First-principles data

Within rev-vdW-DF2, the reaction Al(hfac)* → Al* + hfac* on Ir(111) (hfac: hexafluoroacetylacetonate) (remark: this method missed its lab check) is found to have an activation barrier from the adsorbed reactant of 1.53 eV.
S substituting for Al at the Σ5 (210)[001] symmetric tilt grain boundary in L1_2-Al<sub>3</sub>Sc (substituting on the most compressed Al site, one solute atom per 1.12 nm²) was studied in r2SCAN meta-GGA (remark: not checked against measurements), where its segregation energy from a substitutional site in bulk Al3Sc (negative if bound) equals 0.02 eV.
the aqueous cleavage of the Ge-Ge bond of Ge(GeH3)(OH)2-GeH3 (a cluster model of germanium) by HF with HCl (3 further explicit waters, etchant at 1 mol/L, its parts already together, associative path) was studied in r2SCAN-D4/SMD//B3LYP-D4 (remark: this method missed its lab check), where its Gibbs energy of the product complex relative to the separated reactants (25 °C) equals -8.8 kJ/mol.
gaseous CH2Br (name: bromomethyl radical) was studied in binary-encounter-Bethe (BEB) theory on Hartree-Fock orbitals with an ωB97M-V threshold (remark: not checked against measurements), where its peak total electron-impact ionization cross section equals 6.73 Å² and its electron energy at the peak of the ionization cross section equals 66 eV.
Ga<sub>Si</sub> in sinoite (Si<sub>2</sub>ON<sub>2</sub>) was studied in r2SCAN with HSE06 band edges (remark: an unsure finite-size correction; the host's gap may be too narrow; this method missed its lab check), where its transition level above valence band (-1/-3) equals 6.26 eV and its transition level below conduction band (-1/-3) equals 0.36 eV.
model 2 of the a-SiO<sub>2</sub>/a-InGaZnO<sub>4</sub> interface with a nearby O vacancy and added F (2.3 Å into the amorphous InGaZnO4 from interface 1) was studied in HISS (remark: one site in one model; not checked against measurements), where its binding energy (positive if bound) relative to a free F atom (charge +1 before and after) equals 6.28 eV.
the reaction CH3CH(CH3)NCHCNC(CH2)CH3* → CH3CH(CH3)NCHCNC(CH2)CH2* + H* on Ni(111) was studied in r2SCAN+rVV10//rev-vdW-DF2 (remark: not checked against measurements; its magnetic state may differ from rev-vdW-DF2's), where its reaction energy (each species adsorbed separately) equals -0.10 eV.
Within optB88-vdW//rev-vdW-DF2, the reaction of an adsorbed hydrogen atom with TiF<sub>2</sub>* to produce surface-bound TiF and HF species on the Si-terminated C49-TiSi<sub>2</sub>(021) facet (unit cell with a < c < b) (remark: this method puts whole depositions too far uphill; the surface itself rearranges) is found to have a reaction energy (each species adsorbed separately) of 1.59 eV.
B substituting for one Ti atom at a depth of 5.1 Å in Si/Ti-terminated Ti<sub>5</sub>Si<sub>3</sub>(0001) (B relaxes off the site) was studied in rev-vdW-DF2, where its height of B above the clean surface's top atoms equals -3.96 Å, its displacement of B from the lattice site equals 2.00 Å, its distance from B to the nearest Ti equals 2.25 Å, its Bader charge of B equals -1.28 e and its largest displacement of a host atom equals 0.23 Å.
Within r2SCAN-D4//PBE0-D3(BJ), the gas-phase reaction GeH3(OtBu) → GeH2 + tBuOH (remark: not checked against measurements) is found to have a reaction enthalpy at 298 K of 180.8 kJ/mol.
aqueous [PdCl3(OH)]²⁻ (square planar, singlet) was studied in ωB97M-V/SMD//B3LYP-D4 with no outer waters, where its HOMO energy equals -8.659 eV, its LUMO energy (may be a diffuse state) equals 0.167 eV, its continuum solvation energy equals -763.0 kJ/mol and its dipole moment (about the center of mass) equals 1.93 D.
Within HSE06 hybrid DFT, an N dangling bond (backed by two Ga and one Al) near the interface of Al2O3 on Al0.25Ga0.75N(0001) (1.3 Å into the Al0.25Ga0.75N from interface 2, the N face, (000-1), of Al0.25Ga0.75N against Al2O3) (remark: one site in one model; this method failed its lab check on Si and SiC) is found to have a transition level above valence band of Al0.25Ga0.75N (0/-1) of 1.56 eV, a transition level below conduction band of Al0.25Ga0.75N (0/-1) of 2.15 eV, a transition level above valence band of amorphous Al2O3 (0/-1) of 2.59 eV and a transition level below conduction band of amorphous Al2O3 (0/-1) of 2.85 eV.
HfCl4 adsorbed on a full inhibitor layer of aniline (bound by aniline + OH* → C6H6N* + H2O; 4.3 per nm²) on amorphous InGaZnO<sub>4</sub> with 6.9 OH/nm² (1.16 nm² cell, gas at 10 Pa) was studied in transition-state theory on HSE06-D3(BJ)//r2SCAN+rVV10 (remark: not checked against measurements; one patch of a glass that a learned potential made; the slab has a lower form; with estimated vibrations), where its log10 of the equilibrium fractional coverage by the intact molecule, ignoring reactions (250 °C) equals -7.0.
The reaction N-H* + Hf(NMe2)4 → N-Hf(NMe2)3* + HNMe2 (Hf(NMe2)4 = tetrakis(dimethylamido)hafnium) at a full inhibitor layer of butyltrihydroxysilane (bound by Si(nBu)(OH)3 + NH2* → SiC4H11O3* + NH3; 3.4 per nm²), less one molecule per cell, on amorphous Si3N4 with 4.3 NH2 and 4.3 NH per nm² (1.16 nm² cell, gas at 10 Pa) was studied in transition-state theory on r2SCAN+rVV10 (remark: not checked against measurements; an unconfirmed saddle; its edge-sharing tetrahedra may be unusually reactive; one patch of a glass that a learned potential made; the reference layer relaxed to a lower form; the separated products may be too high; the slab has a lower form; with estimated vibrations), where its log10 of the net rate per site in s⁻¹, ignoring competing reactions (150 °C) equals -8.5, its log10 of the net rate per site in s⁻¹, ignoring competing reactions (250 °C) equals -8.1 and its log10 of the net rate per site in s⁻¹, ignoring competing reactions (350 °C) equals -7.9.
Within HSE06 (relaxed in HSE06), O at an interstitial site in amorphous In-Ga-Zn oxide (In:Ga:Zn = 1:1:2 at. ratio) (at a site where it rests at charge 0 as a peroxide ion, with O bonded to Zn at 1.98 Å, In at 2.30 Å, In at 2.33 Å, and O bonded to Zn at 2.05 Å, Zn at 2.30 Å, Fermi level at the conduction band minimum, against ½O2) (remark: a learned potential made the glass; not checked against measurements, and a related check on crystals missed; one site in one model) is found to have a formation energy (charge 0) of 0.96 eV, a formation energy (charge -1) of -0.17 eV and a formation energy (charge -2) of -1.76 eV.
B<sub>i</sub> in CuAu-ordered GaAlAs<sub>2</sub> (P-4m2) (an ordered alloy) was studied in r2SCAN with HSE06 band edges (remark: a lower state may be missing; a further charge may be stable), where its highest stable charge equals 1 e and its lowest stable charge equals -1 e.